[HSE06] ordered Hf0.5Zr0.5O2 (Pc), Ta_Hf-Sc_Hf associate, polar orthorhombic phase, Hf and Zr in alternate (001) planes, charge -1, spin 1/2, about C1 symmetry, nucleus: Zr with 7 O at 2.04 to 2.26 Å, 3.44 Å from the atom with the most spin (remark: not checked against measurements; the sign means little, as η is near 1): quadrupole coupling eQVzz/h of ⁹¹Zr = -17.6 MHz, field-gradient asymmetry η = 0.90
[HSE06] monoclinic zirconium oxide, V_O-Sc_Zr associate, charge 0, spin 1/2, on the O site with 3 Zr at a mean 2.09 Å, about C1 symmetry, nucleus: Zr with 6 O at 2.04 to 2.26 Å, 3.45 Å from the atom with the most spin (remark: not checked against measurements): quadrupole coupling eQVzz/h of ⁹¹Zr = -43.4 MHz, field-gradient asymmetry η = 0.81
[r2SCAN on HSE06 geometries] monoclinic HfO2 (P21/c), La on Hf's site next to Zr on Hf's site, charge +2, spin 3/2, about C1 symmetry, nucleus: Zr with 7 O at 2.05 to 2.19 Å, part of the defect, 7.86 Å from the atom with the most spin: quadrupole coupling eQVzz/h of ⁹¹Zr = 11.0 MHz, net spin on the atom (in its Voronoi cell) = -0.023 electrons
[HSE06] α-quartz silicon dioxide (P3221), F_i-Zr_Si associate, charge 0, spin 1/2, about C1 symmetry, nucleus: Zr with 4 O at 1.91 to 2.16 Å and 1 F at 2.07 Å, part of the defect, 2.16 Å from the atom with the most spin (remark: the sign means little, as η is near 1): quadrupole coupling eQVzz/h of ⁹¹Zr = -31.0 MHz, field-gradient asymmetry η = 0.91
[r2SCAN on HSE06 geometries] zircon (ZrSiO4), V_O-F_O associate, charge 0, spin 1/2, about Cs symmetry, nucleus: Zr with 6 O at 2.11 to 2.27 Å and 1 F at 2.28 Å, 3.07 Å from the atom with the most spin (remark: not checked against measurements; this charge is never the stable one): quadrupole coupling eQVzz/h of ⁹¹Zr = -31.6 MHz
[DD-PBE0 on HSE06 geometries] A-lanthanum(III) oxide, point defect Zr_La, charge 0, spin 1/2, about Cs symmetry, nucleus: Zr with 5 O at 2.06 to 2.17 Å, part of the defect and with the most spin (remark: not checked against measurements; this charge is never the stable one): quadrupole coupling eQVzz/h of ⁹¹Zr = -66.9 MHz
[DD-PBE0 on HSE06 geometries] magnesia (MgO), point defect Zr_Mg, charge +1, spin 1/2, about D4h symmetry, nucleus: Zr with 6 O at 2.10 to 2.18 Å, part of the defect and with the most spin (remark: not checked against measurements): quadrupole coupling eQVzz/h of ⁹¹Zr = -15.3 MHz
[PBEsol on HSE06 geometries] corundum (aluminium oxide), Zr_Al-Ge_Al associate, charge +1, spin 1/2, about C3 symmetry, nucleus: Zr with 6 O at 2.04 to 2.08 Å, part of the defect, 2.74 Å from the atom with the most spin (remark: this charge is never the stable one): quadrupole coupling eQVzz/h of ⁹¹Zr = -21.7 MHz, net spin on the atom (in its Voronoi cell) = 0.059 electrons